formula	space group	method	result
C12H13Br2OP	Cc	r2SCAN+rVV10	density of states effective mass for electrons 6.5 m₀; N_c at 300 K 4.2e+20 cm⁻³; energy distance from the lowest conduction band to the next 0.00 eV; effective mass of holes 13 m₀; hole density-of-states effective mass 9.9 m₀; 300 K effective density of valence-band states N_V 7.8e+20 cm⁻³
Fr2Na2IrO4	C2/m	DFT-r2SCAN	density of states effective mass for electrons 19 m₀; N_c at 300 K 2.1e+21 cm⁻³; energy offset of the next same-spin conduction band 0.05 eV; effective mass of holes 26 m₀; hole density-of-states effective mass 9.6 m₀; 300 K effective density of valence-band states N_V 7.5e+20 cm⁻³
TmHI2	R3m	r2SCAN+rVV10	density of states effective mass for electrons 3.8 m₀; N_c at 300 K 1.9e+20 cm⁻³; energy distance from the lowest conduction band to the next 0.65 eV; effective mass of holes 1.0 m₀; hole density-of-states effective mass 1.8 m₀; 300 K effective density of valence-band states N_V 6.2e+19 cm⁻³
TlMnCl3	Pnma	r2SCAN+U	density of states effective mass for electrons 2.4 m₀; N_c at 300 K 9.5e+19 cm⁻³; energy offset of the next same-spin conduction band 0.00 eV; effective mass of holes 3.1 m₀; hole density-of-states effective mass 4.1 m₀; 300 K effective density of valence-band states N_V 2.1e+20 cm⁻³
SrYON	Pbcm	DFT-r2SCAN	density of states effective mass for electrons 0.44 m₀; N_c at 300 K 7.3e+18 cm⁻³; energy distance from the lowest conduction band to the next 0.14 eV; effective mass of holes 0.55 m₀; hole density-of-states effective mass 1.3 m₀; 300 K effective density of valence-band states N_V 3.7e+19 cm⁻³
BaSrCuO3	Imm2	DFT-r2SCAN	density of states effective mass for electrons 11 m₀; N_c at 300 K 8.9e+20 cm⁻³; energy offset of the next same-spin conduction band 0.96 eV; effective mass of holes 0.75 m₀; hole density-of-states effective mass 7.5 m₀; 300 K effective density of valence-band states N_V 5.2e+20 cm⁻³
K3VMo3O13·2H2O	C2/m	DFT-r2SCAN	density of states effective mass for electrons 19 m₀; N_c at 300 K 2e+21 cm⁻³; energy distance from the lowest conduction band to the next 0.08 eV; effective mass of holes 36 m₀; hole density-of-states effective mass 11 m₀; 300 K effective density of valence-band states N_V 8.8e+20 cm⁻³
Ce2SCl4	C2/c	r2SCAN+U	density of states effective mass for electrons 20 m₀; N_c at 300 K 2.2e+21 cm⁻³; energy offset of the next same-spin conduction band 0.00 eV; E_CBM(opposite spin) − E_CBM 0.73 eV; hole density-of-states effective mass 17 m₀; 300 K effective density of valence-band states N_V 1.8e+21 cm⁻³
MnSnO(PO4)	P-1	r2SCAN+U	density of states effective mass for electrons 2.5 m₀; N_c at 300 K 9.9e+19 cm⁻³; energy offset of the next same-spin conduction band 0.02 eV; effective mass of holes 8.6 m₀; hole density-of-states effective mass 6.5 m₀; 300 K effective density of valence-band states N_V 4.2e+20 cm⁻³
LaF3	Pnma	DFT-r2SCAN	density of states effective mass for electrons 42 m₀; N_c at 300 K 6.8e+21 cm⁻³; energy distance from the lowest conduction band to the next 0.00 eV; effective mass of holes 6.6 m₀; hole density-of-states effective mass 7.8 m₀; 300 K effective density of valence-band states N_V 5.5e+20 cm⁻³
Cs5AuBr4	I4/mmm	r2SCAN+rVV10	density of states effective mass for electrons 1.4 m₀; N_c at 300 K 4.2e+19 cm⁻³; energy distance from the lowest conduction band to the next 0.85 eV; effective mass of holes 1.0 m₀; hole density-of-states effective mass 2.2 m₀; 300 K effective density of valence-band states N_V 8.3e+19 cm⁻³
Al10Si2O19	Pm	DFT-r2SCAN	density of states effective mass for electrons 0.65 m₀; N_c at 300 K 1.3e+19 cm⁻³; energy distance from the lowest conduction band to the next 0.67 eV; effective mass of holes 29 m₀; hole density-of-states effective mass 17 m₀; 300 K effective density of valence-band states N_V 1.8e+21 cm⁻³
C14H18O7	P2_1	r2SCAN+rVV10	density of states effective mass for electrons 8.9 m₀; N_c at 300 K 6.7e+20 cm⁻³; energy distance from the lowest conduction band to the next 0.00 eV; effective mass of holes 27 m₀; hole density-of-states effective mass 14 m₀; 300 K effective density of valence-band states N_V 1.3e+21 cm⁻³
Rb4NpPu3O8	R-3m	DFT-r2SCAN	density of states effective mass for electrons 19 m₀; N_c at 300 K 2e+21 cm⁻³; energy offset of the next same-spin conduction band 0.00 eV; effective mass of holes 17 m₀; hole density-of-states effective mass 20 m₀; 300 K effective density of valence-band states N_V 2.2e+21 cm⁻³
Sr2ScUO6	P2_1/c	r2SCAN+U	density of states effective mass for electrons 1.8 m₀; N_c at 300 K 6.1e+19 cm⁻³; energy offset of the next same-spin conduction band 0.00 eV; E_CBM(opposite spin) − E_CBM 0.18 eV; hole density-of-states effective mass 32 m₀; 300 K effective density of valence-band states N_V 4.6e+21 cm⁻³
PbTi2O5	Pmmn	DFT-r2SCAN	density of states effective mass for electrons 4.1 m₀; N_c at 300 K 2.1e+20 cm⁻³; energy distance from the lowest conduction band to the next 0.25 eV; effective mass of holes 1.8 m₀; hole density-of-states effective mass 2.7 m₀; 300 K effective density of valence-band states N_V 1.1e+20 cm⁻³